First-principles data

| Compound | Symmetry | Case | Method | Computed absorption onset offset E_onset − Eg [eV] | Refractive index at 589 nm | Refractive-index anisotropy at 589 nm |
|---|---|---|---|---|---|---|
| Sr6N3Cl2F | P-3m1 | gap: HSE06, wavelength: 589, thickness: 500 | an independent-particle absorption spectrum (r²SCAN, shifted to HSE06's gap) | 0.18 | 2.16 | 0.003 |